First-principles data

In2Ga2SSe3 [Pm]
functional: r²SCAN+D3(BJ)
formation energy per atom: -0.68 eV per atom

In2AlGaS4 [C2]
functional: HSE06
formation energy per atom: -0.75 eV per atom

ScNaV2O7 [C2]
functional: HSE06
formation energy per atom: -2.79 eV per atom

PbSn4S5 [I4]
functional: r²SCAN+SOC
remark: doubtful: it includes the strain energy of another functional's geometry
formation energy per atom: -0.44 eV per atom

La3Pd2Si2N3 [I4/mmm]
functional: r²SCAN+SOC
remark: doubtful: it includes the strain energy of another functional's geometry
formation energy per atom: -1.31 eV per atom

Ca4Ir2Rh2AlGa [C2]
functional: r2SCAN
formation energy per atom: -0.66 eV per atom

Ni2Sn3 [P63/mmc]
functional: HSE06
remark: doubtful: it includes the strain energy of another functional's geometry
formation energy per atom: -0.23 eV per atom

ordered Ti0.25Hf0.75Se2 [P2/m]
functional: rev-vdW-DF2
formation energy per atom: -1.29 eV per atom

MnGaSn [I4/mmm]
functional: r2SCAN
remark: doubtful
formation energy per atom: -0.09 eV per atom

La3RhAl3Ge2 [P-62m]
functional: r2SCAN
formation energy per atom: -0.85 eV per atom

K2NaLiPbO4 [Cm]
functional: SevenNet-l3i5 (machine-learned potential)
formation energy per atom: -1.30 eV per atom

LuSc3HfN4 [Cm]
functional: OFR2
remark: doubtful: it includes the strain energy of another functional's geometry
formation energy per atom: -1.87 eV per atom

Fe2Pt2Cu3Ni3 [Pm]
functional: PBEsol
formation energy per atom: 0.03 eV per atom

Bi2Ge3O9 [P63/m]
functional: LDA
remark: doubtful: it includes the strain energy of another functional's geometry
formation energy per atom: -1.83 eV per atom

Ag3Pd3Cd2 [Fmmm]
functional: PBEsol
formation energy per atom: -0.22 eV per atom

CoPd8 [I4/mmm]
functional: MACE-MPA-0 (machine-learned potential)
formation energy per atom: 0.01 eV per atom

HfTiN2Se [C2/m]
functional: r²SCAN-L
remark: doubtful: it includes the strain energy of another functional's geometry
formation energy per atom: -1.64 eV per atom

Fe2CuCo2Pt4 [C2/m]
functional: MACE-MPA-0 (machine-learned potential)
formation energy per atom: -0.11 eV per atom

ordered In0.75Al0.25Sb [R3m]
functional: PBEsol
remark: doubtful: it includes the strain energy of another functional's geometry
formation energy per atom: -0.08 eV per atom

Pb4MgSe4S [I4]
functional: PET-MAD-S 1.6 (machine-learned potential)
formation energy per atom: -0.83 eV per atom

CoPd2Ni [R3m]
functional: PBEsol
formation energy per atom: 0.09 eV per atom

Ba4Bi7Sb [P2/m]
functional: PBEsol
formation energy per atom: -0.63 eV per atom

CdPtSi [Pnma]
functional: HSE06
remark: doubtful: it includes the strain energy of another functional's geometry
formation energy per atom: -0.45 eV per atom

TiRuP [P-62m]
functional: rMS-RPBEl
remark: doubtful: it includes the strain energy of another functional's geometry
formation energy per atom: -1.04 eV per atom